Formula; Symmetry; Theory; Result
Cd2Cu3Si; P63/mmc; MACE-MPA-0 (machine-learned potential); "shear modulus (Hill average) 41.84 GPa; Young's modulus (Hill average) 110.2 GPa; elastic constant C11 142.1 GPa; elastic constant C12 67.83 GPa; elastic constant C13 69.35 GPa; elastic constant C33 217.5 GPa"
Sr2Zn3O5; Immm, no. 71; MACE-MPA-0 (machine-learned potential); "shear modulus (Hill average) 51.95 GPa; Young's modulus (Hill average) 133.9 GPa; Poisson's ratio (Hill average) 0.289; longitudinal speed of sound in a polycrystal 5.588 km/s; transverse speed of sound in a polycrystal 3.045 km/s; elastic Debye temperature 426.0 K"
BeZnTe2; Pmn2_1, no. 31; vdW-DF2; "shear modulus (Hill average) 26.14 GPa; Young's modulus (Hill average) 64.91 GPa; Poisson's ratio (Hill average) 0.241; longitudinal speed of sound in a polycrystal 3.956 km/s; transverse speed of sound in a polycrystal 2.309 km/s; elastic Debye temperature 251.4 K"
L12 YbPd3; -; PET-OMat-S (machine-learned potential); "shear modulus (Hill average) 57.47 GPa; Young's modulus (Hill average) 150.5 GPa; elastic constant C11 180.3 GPa; elastic constant C12 107.0 GPa; elastic constant C44 77.73 GPa; Poisson's ratio (Hill average) 0.309"
Y6MoO12; R-3, no. 148; DFT-PBEsol; "shear modulus (Hill average) 69.14 GPa; Young's modulus (Hill average) 180.3 GPa; elastic constant C11 241.2 GPa; elastic constant C12 123.3 GPa"
Hf3Zr3FeSn2; P-62m; PET-OMat-S (machine-learned potential); "shear modulus (Hill average) 56.57 GPa; Young's modulus (Hill average) 144.6 GPa; elastic constant C11 183.6 GPa; elastic constant C12 71.73 GPa; elastic constant C13 82.45 GPa; elastic constant C33 142.6 GPa"
InBPSb; P3m1, no. 156; DFT-HSE06; "shear modulus (Hill average) 52.72 GPa; Young's modulus (Hill average) 129.0 GPa; elastic constant C11 151.3 GPa; elastic constant C12 38.88 GPa; elastic constant C13 27.20 GPa; elastic constant C33 216.2 GPa"
Ta2Ru5As; Pbam; PET-MAD-S 1.6 (machine-learned potential); "shear modulus (Hill average) 114.0 GPa; Young's modulus (Hill average) 292.9 GPa; Poisson's ratio (Hill average) 0.284; longitudinal speed of sound in a polycrystal 5.318 km/s; transverse speed of sound in a polycrystal 2.918 km/s; elastic Debye temperature 396.2 K"